Computed values

- Ag4Cu2Ni3 (space group #8): WC mean density of states in a window of roughly ±0.4 eV centred on EF 0.911 states/eV per atom, spin polarization near the Fermi level -23.84 %, highest spin moment of any atom 0.332 μB
- Nb6Zn7 (space group #166), substitutional indium on the zinc site (In(Zn)) (6-fold site), 1 of 28 replaced: GGA-PBEsol substitution energy 0.38 eV
- TiTa2Ru6Al3 (space group P-3m1), neutral Ta vacancy, 36-atom cell: HSE mean density of states in a window of roughly ±0.4 eV centred on EF 0.449 states/eV per atom
- Sr5SnSe6 (space group #12): r²SCAN (remark: doubtful) conduction-band effective mass 0.41 m_0
- Ti8ZnSb2 (space group #2), neutral zinc on the titanium site (Zn(Ti)) (site 1 of 4), 33-atom supercell, referenced to the pure elements: PET-OMAD-S (machine-learned potential) E_f 0.33 eV
- ScBiO4 (space group #13): GGA-PBEsol atomic volume 12.6 A^3/atom
- (1 1 0)-oriented Ir4Al surface (space group #87), t_film = 8.5 Å: r2SCAN+SOC surface energy per unit area 3.04 J m⁻²
- HZn2BO4 (space group #4), substitutional iron on the zinc site (Fe(Zn)) (site 2 of 2), 1 of 8 replaced: GGA-PBEsol substitution energy 1.72 eV
- TaNbW2 (space group F-43m), Zr substituting for Nb, 1 in 8: BLYP (remark: doubtful: it includes the strain energy of another functional's geometry) substitution energy 0.50 eV
- (1 0 1)-oriented Sc8InS4 surface (space group #87), t_film = 3.4 Å: BLYP mean density of states in a window of roughly ±0.2 eV centred on EF 1.593 states/eV per atom
- InGaAs2 (space group Pmc21): r²SCAN atomic volume 25.5 A^3/atom
- TiMoAlC (space group #186): PET-OMAD-S (machine-learned potential) B0 160 GPa
- Sc4Ga2CN (space group #164), neutral hydrogen in an interstitial position (H(i)), 32 atoms per supercell: LDA mean density of states in a window of roughly ±0.4 eV centred on EF 0.509 states/eV per atom
- ZrSb (space group #63), neutral zirconium vacancy (V(Zr)) (10-fold site), 36-atom supercell, Sb-rich conditions: r²SCAN E_f 1.53 eV
- Ru4Zn2SnGe (space group #123), substitutional antimony on the tin site (Sb(Sn)), 1 of 4 replaced: r²SCAN a-axis lattice constant 4.296 Å, unit cell dimension c 6.116 Å, ⟨d⟩ from the doped site to its 14 NNs 2.833 Å, ΔV/V (per-atom volumes) -0.120 %
- Ag3Cu2 (space group R-3m), neutral Cu vacancy, 35-atom cell, Ag-rich: LDA (remark: doubtful: it includes the strain energy of another functional's geometry) E_f 1.80 eV
- 1T-HfTe2 (space group P-3m1), Zn substituting for Hf, 1 in 9: vdW-DF3-opt1 (remark: doubtful: it includes the strain energy of another functional's geometry) substitution energy 2.87 eV
- CaPS3, neutral sulfur on the phosphorus site (S(P)) in a sheet, 40 atoms per supercell: GGA-PBEsol (remark: doubtful) conduction band minimum below the vacuum level 4.83 eV
- (0 1 0)-oriented Cs3NaTe4 surface (space group #71), t_film = 9.7 Å: r2SCAN+D3(BJ) workfunction 3.55 eV
- Gd2O3, (11-20) slab, around 7 angstroms thick, outermost gadolinium swapped out for scandium: HISS conduction band minimum below the vacuum level 1.69 eV
- Hf3Ti3GeSi2 (space group P31m), Zr substituting for Hf, 1 in 9: HSE substitution energy -0.19 eV
- LuBi2O4At (space group #123), substitutional magnesium on the bismuth site (Mg(Bi)), 1 of 8 replaced: BEEF-vdW (remark: doubtful) total spin magnetic moment of the cell 0.003 μB, highest spin moment of any atom 0.000 μB
- scheelite-type CsTcO4 (space group I41/a), (001) surface, 7.0 Å film: HLE16 ionisation energy 8.93 eV
- KMnCl3 (space group #11), neutral manganese interstitial (Mn(i)), 30 atoms per supercell: r²SCAN (remark: not the ground state) total spin magnetic moment of the cell 33 μB, highest spin moment of any atom 4.456 μB